DFT results

crystal  symmetry  case  theory  remark  result  experimental value
PdCuAsSe  P4/nmm  -  DFT-PBEsol  -  volume 21.6 Å³/atom  -
Ag5Pd  P-62m, No. 189  with the lattice vectors of Ag5In  PET-OMAD-S (machine-learned potential)  -  frequency of the lowest Γ-point optical mode (negative values denote imaginary frequencies) 68.65 1/cm  -
In2Ga2P3As  Cmm2  -  HISS+SOC  -  calculated minimum vertical band gap 1.778 eV  -
AgI5Zn2  P1, No. 1  -  DFT-r2SCAN  -  mass density 4.719 g cm⁻³; average nearest-neighbor distance 2.617 angstrom; unit-cell parameter a 6.828 angstrom; lattice constant b 7.160 angstrom; unit-cell parameter c 7.818 angstrom; average distance between Zn and its 4 nearest neighbours 2.635 angstrom  -
Al2Co3Mo3  R32, No. 155  at 8 GPa  PET-OMat-S (machine-learned potential)  without LO-TO splitting  highest Γ-point phonon frequency 345 1/cm  -
Hf2ZrNbN4  Pmmm  -  DFT-HSE06  -  volume 11.4 Å³/atom  -
AgI4Li2Na  I-42m, No. 121  -4.5% [110] uniaxial strain, lateral dimensions fixed  DFT-HSE06  -  calculated band gap 4.18 eV  -
Ti3Pd  Pm-3n  -  PET-OMAD-S (machine-learned potential)  without LO-TO splitting  highest Γ-point phonon frequency 277 1/cm  -
AlInO8W2  Cm, No. 8  -  HISS  -  Θ_D (elastic) 586.0 K  -
CaCrOSe  Pmn21, No. 31  -  DFT-HSE06  doubtful: it relaxed to a cell whose proportions differ from the given one's by over 8%  highest spin magnetic moment among all atomic sites 3.034 μ_B  -
eta-Mn3N2  I4/mmm  -1.6% uniaxial strain along [001]  DFT-r2SCAN  -  unit-cell parameter a 2.970 angstrom; unit-cell parameter c 11.87 angstrom; mass density 6.118 g cm⁻³; average nearest-neighbor distance 1.970 angstrom; minimum first-shell coordination distance d_min of N 1.911 angstrom; maximum first-shell bond length around nitrogen 2.101 angstrom  unstrained Mn3N2 (I4/mmm): a = 2.977, c = 12.265 Å (powder, XRD Rietveld refinement)
AlHNaP  P63mc, No. 186  -  DFT-PBEsol  -  mass density 1.979 g cm⁻³; average nearest-neighbor distance 2.023 angstrom; unit-cell parameter a 3.846 angstrom; unit-cell parameter c 10.74 angstrom; mean Na-site bond distance (CN = 3) 2.383 angstrom  -